Boltzmann equation in r2SCAN, with Ge's mass set to 195.1 gives pyrochlore Y2Ge2O7 (Fd-3m) (temperature: 300, grain: 20, mass of: Ge, mass: 195.1) a relative coherence contribution to the lattice thermal conductivity at 300 K (BTE, r2SCAN, one element's mass changed) of 8 %, a r2SCAN BTE 4ph share of heat-carrying phonon scattering at T = 300 K with mass substitution on one element of 5 %, a mean free path above which phonons carry half of the heat at 300 K (Boltzmann transport equation, r²SCAN, altered mass for one element) of 59.1 nm and a mean LTC at 300 K and 20 nm grain size from BTE calculations with the r2SCAN meta-GGA after changing one element's atomic mass of 3.01 W/m-K.
anisotropic Eliashberg theory in r2SCAN gives cubic NaPdH₃ (Pm3̄m) a Tc within anisotropic Migdal-Eliashberg theory at the r2SCAN level of 0.3 K.
PBE, for the best-conducting or the mean polarisation gives orthorhombic PtBeSi (Pnma) (wavelength: 633, thickness: 10) a lowest plasmon energy (best-conducting or mean polarization) of 20.99 eV.
DFT (r2SCAN) predicts that orthorhombic ordered K₀.₇₅Na₀.₂₅F (Fmm2) has a formation energy from the elements of -2.90 eV per atom.